polar orthorhombic (Pca21) HfO2 with Al on 6.25% of the cation sites and compensating vacancies on 1.56% of the O sites, stress-free, one quasi-random Hf30Al2O63 cell, single domain, axis 1 the long one and 3 along the polarization as counted from fluorite | HSE06 (remark: not checked against measurements) | e$_{33}$: -1.20 C/m2 | e$_{31}$: -1.93 C/m2 | e$_{32}$: -1.39 C/m2 | e$_{15}$: -0.34 C/m2 | e$_{24}$: 0.76 C/m2
ZnMe2 adsorbed on hydroxylated wurtzite ZnO(0001), with 5.6 bridging OH per nm², coverage 0.92 per nm², intact | rev-vdW-DF2//r²SCAN+rVV10 (remark: not checked against measurements; the slab has an unscreened polarization field; at best metastable, as a reacted form is lower in r2SCAN+rVV10; a bond of the surface opens) | binding energy to the surface (negative if bound): -0.64 eV
monoclinic zirconium(IV) oxide [P2$_1$/c], Ge-on-Zr substitution next to a native O interstitial (Ge$_{Zr}$–O$_{i}$), charge 0, on the O site with 4 Zr at 2.15 to 2.27 Å, atom: O with 1 O at 1.44 Å, 1 Ge at 1.91 Å and 2 Zr at 2.26 to 2.66 Å, part of the defect | r2SCAN | ground-state Bader charge of O: -0.70 e
the gas-phase reaction MoO(NEtMe)4 → MoO(NEtMe)3 + NEtMe | ωB97M(2)//PBE0-D3(BJ) (remark: not checked against measurements) | BDE_298: 174.9 kJ mol⁻¹
bare ruthenium(0001), (ethylcyclopentadienyl)(pyrrolyl)ruthenium adsorbed on a full inhibitor layer of acetylacetone (enol) (bound by Hacac → C5H7O2* + ½ H2; 2.5 per nm²), 1.57 nm² cell, gas at 10 Pa | transition-state theory on rev-vdW-DF2//r²SCAN+rVV10 (remark: not checked against measurements; with estimated vibrations) | log10 of the equilibrium fractional coverage by the intact molecule at 250 °C, ignoring reactions: -6.9
bare GaP (001) slab with a mixed-dimer 2×4 reconstruction, reaction In(CH3)3(g) → In(CH3)2* + CH3* (dissociative adsorption; In(CH3)2 goes to the P atom and CH3 to the Ga atom) at the two atoms of one dimer (bare Ga and bare P), 2.36 nm² cell | r²SCAN+rVV10 (remark: this method missed its lab check on barriers; a lower path may exist; no saddle was found) | activation energy from the start of the reaction path: 0.00 eV
m-hafnium(IV) oxide, W-on-Hf substitution (WHf), net spin 2 μB at charge -2 and 1 μB at charge -3, in a metastable form at charge -3 | HSE06 (remark: one charge is never the lowest (negative U); the same atoms are lower as another defect; one charge would lose its carrier to a band; from an extrapolated curve; such values missed their lab check) | E$_{rel}$ (q = -3, from the q = -2 geometry): 0.89 eV | dimensionless Huang–Rhys coupling constant S for the defect relaxing in charge state -3 from its charge -2 geometry: 30
H at the Σ17 (530)[001] symmetric tilt boundary in bcc Mo, one solute atom per 0.87 nm² | r2SCAN (remark: this method missed its lab check) | segregation energy at the most stable site, relative to an interstitial site in bulk Mo (negative = favorable segregation): -0.81 eV
amorphous MoO$_3$ with 4.1 OH/nm² (model of the native oxide on Mo), reaction butanal → C4H7O* + H* (as an enolate), 1.46 nm² cell, gas at 10 Pa | transition-state theory on HSE06-D3(BJ)//r²SCAN+rVV10 (remark: r2SCAN+rVV10 missed its lab check on sticking probabilities; one patch of a glass that a learned potential made; with estimated vibrations) | log10 of the first-order rate constant for reaction of the adsorbed species, in s⁻¹, at 250 °C: -1.0
polar orthorhombic HfO$_2$ (space group 29) with cation-site Al at 6.25% and compensating O vacancies on 1.56% of the O sublattice, (001) film at 0% biaxial strain, one quasi-random Hf30Al2O63 cell | PBEsol (remark: not checked against measurements) | a lattice parameter: 5.219 angstrom | lattice parameter b: 4.998 angstrom | unit-cell dimension along the c axis: 5.032 angstrom
α-quartz germanium(IV) oxide [P3$_1$21], H-on-O substitution (HO) | HSE06 (remark: a further charge may be stable; this method missed its lab check) | highest stable defect charge state: 1 e | lowest value of q among the stable charge states: -1 e
amorphous InGaZnO$_4$ with a low mass density of 5.24 g cm⁻³, Ga atom (neighbours O at 1.83, 1.89 and 1.90 Å; H at 1.61 Å; nearest metal Zn at 3.01 Å; 1.61 Å from the defect) at an O vacancy holding two H (charge 0; as two H on metals; the missing O was bonded to 1 In, 1 Ga and 1 Zn; nearest metals Ga at 1.7 Å, Zn at 1.8 Å, In at 2.7 Å, Zn at 2.8 Å and In at 3.5 Å) | r2SCAN (remark: such values missed their lab check; a learned potential made the glass) | gallium-71 quadrupolar coupling C_Q: 15.0 MHz | asymmetry η$_Q$ of the quadrupole coupling tensor: 0.16
the reaction Pt(CH3)(CO)2* → Pt(CO)2* + CH3* on Si-terminated PtSi(011) (axes b < a < c) | r²SCAN+rVV10//rev-vdW-DF2 (remark: this method puts whole depositions too far uphill) | energy of reaction with all species adsorbed separately: -1.92 eV
Si DB with three O nearest neighbours near the interface of SiO$_2$/4H-SiC, polar faces, 4.6 Å into the amorphous SiO2 from interface 1, the Si face, (0001), of 4H-SiC against SiO2, total charge 0, reaction: Si-H → bare Si + H on a nearby anion | r2SCAN (remark: one path at one site in one model; only H's modes are counted; the same calculation in HSE06 missed its lab check) | zero-point energy of the transition state minus that of the reactant state, with hydrogen: -0.077 eV | zero-point vibrational energy (ZPVE) correction to the forward barrier height, deuterium case: -0.055 eV | change in reverse barrier height due to zero-point energy, H case: -0.135 eV | zero-point contribution to the barrier of the back reaction with deuterium: -0.096 eV | ZPE correction to the reaction energy (H): 0.058 eV | change in reaction energy due to zero-point energy, deuterated: 0.041 eV
a-SiO$_2$ with an OH site density of 4.1 sites/nm², MoCl5 adsorbed on a full inhibitor layer of ethanol (bound by EtOH + OH* → C2H5O* + H2O; 3.4 per nm²), 1.45 nm² cell | r²SCAN+rVV10 (remark: not checked against measurements; one patch of a glass that a learned potential made; the slab has a lower form) | molecular adsorption energy, E(surface + molecule) − E(surface) − E(molecule): -0.63 eV
formation of the Ru(CO)$_4$⁺/Br⁻ ion pair in electron collisions with free RuBr(CO)$_4$ molecules | ωB97M-V//ωB97X-D3(BJ) (remark: not checked against measurements; far from the other functionals) | reaction threshold energy from thermochemistry at 0 K: 6.33 eV
magnesium-doped ZrO$_2$, antipolar orthorhombic phase (Pbca), 3.12% of cation sites doped, 1.56% of oxygen sites vacant as compensation, clamped to the polar phase's (111) plane at -3% biaxial strain, in its own lowest orientation, one quasi-random Zr31MgO63 cell | PBEsol (remark: not checked against measurements) | ΔE relative to the polar Pca2_1 film: -17.9 meV per formula unit
reaction with liquid water that breaks the Ti–N bond in a Ti(OH)$_3$-NHTi(OH)$_3$ cluster representing the oxidized surface of titanium nitride, 3 further explicit waters, in pure water, hydrolysis | ωB97M-V/SMD//B3LYP-D4 (remark: this method missed its lab check; the metal has fewer neighbors than in many solids, so may react far more easily than its film; the metal may hold too few waters; ωB97M-V's barriers on metals are below measured ones; forms with a further bridge, which can be much lower, were left out) | ΔG‡ at 25 °C (maximum rise in G from the reactants or any prior minimum): 18.6 kJ mol⁻¹ | log10 of the Eyring rate constant per bond (s⁻¹) in pure water at 25 °C: 9.5
amorphous In-Ga oxide (In:Ga = 2:1), O atom (bonded to 3 In and 1 Ga; 3.60 Å from the defect) at interstitial H (charge -1; as H on metal; nearest metals In at 1.8 Å, In at 2.2 Å, Ga at 2.3 Å, In at 2.6 Å and Ga at 3.5 Å) | HSE06 on r²SCAN geometries (remark: such values missed their lab check; a learned potential made the glass; usually not the lowest form at this charge) | ¹⁷O quadrupolar coupling constant C_Q: -4.09 MHz
BaMg2 [P63/mmc], r2SCAN structure | r²SCAN + spin-orbit coupling + Boltzmann transport with a constant mean free path (remark: not checked against measurements) | transverse orbital magnetoresistance ratio averaged over three axes for field times mean free path of 100 T nm: 4.7 % | transverse orbital magnetoresistance ratio averaged over three axes for field times mean free path of 1000 T nm: 110 % | longitudinal orbital MR (three-axis average, field × mean free path = 100 T nm): 1.2 % | longitudinal orbital MR (three-axis average, field × mean free path = 1000 T nm): 15 %
monoclinic gallium sesquioxide, Si-on-Ga substitution (SiGa), charge +1, at a 4-fold site of Ga, Cs symmetry | HSE06 at r²SCAN's lattice | ⟨d(Si–O)⟩ over 4 O neighbors of the defect Si: 1.649 angstrom
bare copper(111), HfCl4 adsorbed on a full inhibitor layer of methanethiol (bound by MeSH → CH3S* + ½ H2; 6.1 per nm²), 1.48 nm² cell, gas at 10 Pa | transition-state theory on r²SCAN+rVV10 (remark: not checked against measurements; the inhibitors move aside, over an unknown barrier; with estimated vibrations) | log10 of the equilibrium fractional coverage by the intact molecule at 250 °C, ignoring reactions: -3.4
w-Al$_{0.67}$Sc$_{0.33}$N(0001) capacitor (Al(111) electrodes, shorted, V = 0), 8 cation planes thick, ordered alloy with zigzag chains of the rarer cation, fcc Al strained to fit the film, abrupt single-domain model, with 1/3 H added for each outermost cation at its top interface, polarized away from the top interface | RPBE on r²SCAN+rVV10 geometries (remark: the same calculation in HSE06 missed its lab check; an electrode reconstructed) | electron SBH at the interface on the tail side of the polarization vector: 0.89 eV | φ$_{Bn}$ at the interface where P points from the film into the electrode: 1.04 eV | hole injection barrier at the electrode from which the polarization points away: 2.12 eV | hole Schottky barrier height with polarization pointing toward the interface: 1.98 eV
a-Si$_3$N$_4$ with an areal density of 4.3 per nm² for NH$_2$ and 4.3 per nm² for NH, reaction APTES → C9H22NO3Si* + H* (by N-H scission, opening one of the surface's Si-N bonds; APTES = (3-aminopropyl)triethoxysilane), 1.16 nm² cell | r²SCAN+rVV10 (remark: this method missed its lab check on barriers; crowded by its periodic images; its edge-sharing tetrahedra may be unusually reactive; one patch of a glass that a learned potential made; the slab has a lower form) | activation energy from the adsorbed state: 1.42 eV | transition-state energy relative to the separated reactants: 0.05 eV